DFT results

| Crystal | Space group | Case | Method | Result |
|---|---|---|---|---|
| Li4Fe3Cr3Sb2O16 | Cm | neutral O vacancy | r2SCAN meta-GGA | change in total supercell magnetisation on introducing a vacancy 0.00 Bohr magnetons |
| Sn2MgY(3 0 1) surface | I-42m, no. 121 | - | r2SCAN meta-GGA | electron work function 3.91 eV |
| Ru4Fe2Y3(0 0 1) surface | P-1, no. 2 | - | r2SCAN+rVV10 | electron work function 2.92 eV |
| CaSn2F6 | P-1 | - | HSE06 hybrid DFT | theoretical band gap 4.30 eV |